{"compound": "rutile MgF2", "space_group": "P4_2/mnm, tetragonal", "method": "PBE", "lattice constant a [Å]": 4.684, "lattice constant c [Å]": 3.084, "density [g/cm³]": 3.057, "mean distance to the nearest neighbour [Å]": 2.010, "shortest distance from Mg to its first shell of neighbours [Å]": 2.010, "longest distance from Mg to its first shell of neighbours [Å]": 2.019, "experiment": "a = 4.623, c = 3.052 Å (tetragonal, 298 K), density = 3.1 g/cm³ (sellaite)"}
{"compound": "Sc2Ru3Cu3C2", "space_group": "P-4m2, tetragonal", "method": "PBE", "lattice constant a [Å]": 4.047, "lattice constant c [Å]": 8.037, "density [g/cm³]": 7.668, "mean distance to the nearest neighbour [Å]": 2.161}